{"compound": "amorphous SiO2 with 1.4 free OH per nm²", "system": "etch step (*O)2Si(OH)2 + H2O(g) → (*O)Si(OH)3 + *OH (H2O breaking the Si-O back bond; once the site has reacted with 1 H2O), at the Si that starts bonded to O at 1.61, O at 1.62, O at 1.63 and O at 1.63 Å, whose 1.63 Å bond breaks, 1.45 nm² cell", "method": "transition-state theory on rev-vdW-DF2//r²SCAN+rVV10", "remark": "r2SCAN+rVV10 missed its lab check on barriers; a higher saddle may lie on the way; one patch of a glass that a learned potential made; one site of one small amorphous model; the surface is metastable, as it has a lower form", "log10 of the reaction rate per free site in s⁻¹ from the gas phase at 1 Torr and 25 °C": -10.8, "log10 of the reaction rate per free site in s⁻¹ from the gas phase at 1 Torr and 250 °C": -5.6, "log10 of the reaction rate per free site in s⁻¹ from the gas phase at 1 Torr and 600 °C": -2.7, "log10 of the forward rate constant (s⁻¹) at 25 °C, starting from the adsorbed reactant": -9.4, "log10 of the forward rate constant (s⁻¹) at 250 °C, starting from the adsorbed reactant": -0.2, "log10 of the forward rate constant (s⁻¹) at 600 °C, starting from the adsorbed reactant": 4.7}
{"compound": "(111) face of germanium capped with hydrogen atoms", "system": "reaction GaCl3(g) + H* → GaCl2* + HCl(g) (exchange with a surface group; the two bonds swap partners) at a surface Ge atom, in-plane supercell area 1.25 nm²", "method": "transition-state theory on rev-vdW-DF2//r²SCAN+rVV10", "remark": "not checked against measurements", "log10 of the reaction rate per free site in s⁻¹ from the gas at 1 Torr and 300 °C": -2.3, "log10 of the reaction rate per free site in s⁻¹ from the gas at 1 Torr and 400 °C": -1.6, "log10 of the reaction rate per free site in s⁻¹ from the gas at 1 Torr and 500 °C": -1.0, "base-10 logarithm of the rate constant (s⁻¹) at 300 °C, with the adsorbed state as the initial state": 3.5, "base-10 logarithm of the rate constant (s⁻¹) at 400 °C, with the adsorbed state as the initial state": 4.9, "base-10 logarithm of the rate constant (s⁻¹) at 500 °C, with the adsorbed state as the initial state": 6.0}